In the lab, SrPd5 (P6/mmm) shows a density of 9.266 g/cm³ (Cu5Ca type). Within DFT-LDA, intermetallic SrPd5 in P6/mmm, hexagonal is found to have a theoretical density of 9.80 g/cm^3, a formation energy ΔEcp relative to the most competing phases of -3 meV per atom and an electronic density of states at the Fermi level N(EF) of 0.84 per eV per atom.
NiSn(BO3)2 in R-3, rhombohedral was studied in r2SCAN+U, where its theoretical density equals 5.17 g/cm^3 and its formation energy ΔEcp relative to the most competing phases equals -30 meV per atom.
Within r2SCAN meta-GGA, the barium osmium antimonide BaOs4Sb12 in Im-3, cubic is found to have a theoretical density of 9.43 g/cm^3, a formation energy ΔEcp relative to the most competing phases of -26 meV per atom, a cohesive energy Ec of 4.06 eV per atom and an electronic density of states at the Fermi level N(EF) of 0.75 per eV per atom.
Within r2SCAN+U, the copper chromium vanadium oxide Cu7Cr8VO32 in P-1, triclinic is found to have a theoretical density of 4.20 g/cm^3, a formation energy ΔEcp relative to the most competing phases of 46 meV per atom and an electronic density of states at the Fermi level N(EF) of 0.16 per eV per atom.
Within r2SCAN meta-GGA, intermetallic Ti6ZnSn in P-6m2, hexagonal is found to have a theoretical density of 5.70 g/cm^3, a formation energy ΔEcp relative to the most competing phases of 30 meV per atom, a cohesive energy Ec of 4.31 eV per atom and an electronic density of states at the Fermi level N(EF) of 0.44 per eV per atom.
the magnesium mercury tin arsenide MgHgSn2As4 in I-4, tetragonal was studied in r2SCAN+rVV10, where its theoretical density equals 5.71 g/cm^3, its formation energy ΔEcp relative to the most competing phases equals 13 meV per atom and its cohesive energy Ec equals 2.93 eV per atom.
Within r2SCAN+rVV10, chalcopyrite-type LiPN2 is found to have a theoretical density of 2.97 g/cm^3, a formation energy ΔEcp relative to the most competing phases of -216 meV per atom and a cohesive energy Ec of 4.70 eV per atom.
AgCdInSe3 in C2221 was studied in r2SCAN+rVV10, where its theoretical density equals 5.69 g/cm^3, its formation energy ΔEcp relative to the most competing phases equals 2 meV per atom and its cohesive energy Ec equals 3.11 eV per atom.
Within r2SCAN meta-GGA, Hf13Ti26C26N in P3 (no spin) is found to have a theoretical density of 7.58 g/cm^3, a cohesive energy Ec of 7.07 eV per atom and an electronic density of states at the Fermi level N(EF) of 0.565 per eV per atom.
Within r2SCAN meta-GGA, the copper silicide Cu3Si in P6_3/mmc, hexagonal is found to have a theoretical density of 7.80 g/cm^3, a formation energy ΔEcp relative to the most competing phases of 24 meV per atom, a cohesive energy Ec of 4.14 eV per atom and an electronic density of states at the Fermi level N(EF) of 0.25 per eV per atom.
Within r2SCAN meta-GGA, ScZr3C3O in Amm2, orthorhombic is found to have a theoretical density of 6.06 g/cm^3, a formation energy ΔEcp relative to the most competing phases of 44 meV per atom, a cohesive energy Ec of 7.39 eV per atom and an electronic density of states at the Fermi level N(EF) of 0.21 per eV per atom.
Within r2SCAN meta-GGA, ferropseudobrookite (FeTi2O5) is found to have a theoretical density of 4.20 g/cm^3, a formation energy ΔEcp relative to the most competing phases of 17 meV per atom and a cohesive energy Ec of 6.37 eV per atom.
Within r2SCAN+rVV10, CdIn2GeN4 in I-42m, tetragonal is found to have a theoretical density of 6.88 g/cm^3, a formation energy ΔEcp relative to the most competing phases of 12 meV per atom and a cohesive energy Ec of 3.88 eV per atom.
Within r2SCAN+rVV10, the calcium zinc fluoride CaZnF4 in I4_1/a, tetragonal is found to have a theoretical density of 4.03 g/cm^3, a formation energy ΔEcp relative to the most competing phases of 14 meV per atom and a cohesive energy Ec of 4.68 eV per atom.
Within r2SCAN meta-GGA, the dysprosium nickel silicide DyNi2Si2 in I4/mmm, tetragonal is found to have a theoretical density of 7.59 g/cm^3, a formation energy ΔEcp relative to the most competing phases of -59 meV per atom and an electronic density of states at the Fermi level N(EF) of 0.59 per eV per atom.
Ga5As3Te3 in Cm, monoclinic was studied in r2SCAN meta-GGA, where its theoretical density equals 5.44 g/cm^3, its formation energy ΔEcp relative to the most competing phases equals 28 meV per atom and its cohesive energy Ec equals 3.09 eV per atom.
intermetallic Ni6CuAl in P4/mmm, tetragonal was studied in r2SCAN meta-GGA, where its theoretical density equals 8.47 g/cm^3, its formation energy ΔEcp relative to the most competing phases equals 38 meV per atom, its cohesive energy Ec equals 4.60 eV per atom and its electronic density of states at the Fermi level N(EF) equals 0.68 per eV per atom.
Within r2SCAN meta-GGA, intermetallic Pd8CuAu2 in C2/m, monoclinic is found to have a theoretical density of 13.06 g/cm^3, a formation energy ΔEcp relative to the most competing phases of 11 meV per atom, a cohesive energy Ec of 4.01 eV per atom and an electronic density of states at the Fermi level N(EF) of 1.04 per eV per atom.
Within r2SCAN meta-GGA, the scandium hafnium tin antimonide Sc2Hf4SnSb in Amm2, orthorhombic is found to have a theoretical density of 9.39 g/cm^3, a formation energy ΔEcp relative to the most competing phases of 2 meV per atom, a cohesive energy Ec of 5.46 eV per atom and an electronic density of states at the Fermi level N(EF) of 0.80 per eV per atom.
Within r2SCAN+D4, Dy3NSe3 in Pnma, orthorhombic is found to have a theoretical density of 7.67 g/cm^3 and a formation energy ΔEcp relative to the most competing phases of 6 meV per atom.
Within r2SCAN meta-GGA, intermetallic ScMo2Al4 in I4/mmm, tetragonal is found to have a theoretical density of 4.96 g/cm^3, a formation energy ΔEcp relative to the most competing phases of 7 meV per atom, a cohesive energy Ec of 4.64 eV per atom and an electronic density of states at the Fermi level N(EF) of 0.44 per eV per atom.
ordered Hg0.25Cd0.75Te in P-4m2, tetragonal was studied in GGA-PBEsol, where its theoretical density equals 6.36 g/cm^3 and its formation energy ΔEcp relative to the most competing phases equals 3 meV per atom.
In experiments on Co2Mn3O8 (Pmn21), the density is 5.13 g/cm³ (orthorhombic). the cobalt manganese oxide Co2Mn3O8 in Pmn2_1, orthorhombic was studied in r2SCAN meta-GGA, where its theoretical density equals 5.29 g/cm^3, its formation energy ΔEcp relative to the most competing phases equals -7 meV per atom and its cohesive energy Ec equals 5.03 eV per atom.
Experimentally, TiO (Fm-3m) has a density of 4.93 g/cm³ (NaCl structure, about 16% of lattice sites vacant) and a cohesive energy of 6.4335 eV per atom (cubic, 0 K). TiO in Fm-3m was studied in r2SCAN meta-GGA, where its theoretical density equals 5.36 g/cm^3, its cohesive energy Ec equals 6.27 eV per atom and its electronic density of states at the Fermi level N(EF) equals 0.533 per eV per atom.